DFT results

Task: estimate the HSE06 result for glassy silicon-tellurium-selenium (19 at.% Si, 32.4 at.% Te and 48.6 at.% Se) (remark: a learned potential made the glass).
Answer: calculated energy gap excluding band tails 1.94 eV

Task: estimate the HSE06 result for amorphous As39Sb6Se55 (remark: a learned potential made the glass).
Answer: calculated energy gap excluding band tails 2.09 eV

Task: estimate the HSE06 result for amorphous As41Ge18S35.3Te5.7 (remark: a learned potential made the glass).
Answer: calculated energy gap excluding band tails 2.03 eV

Task: estimate the HSE06 result for glassy germanium-arsenic-selenium-sulfur (19 at.% Ge, 20 at.% As, 40.9 at.% Se and 20.1 at.% S) (remark: a learned potential made the glass).
Answer: calculated energy gap excluding band tails 2.38 eV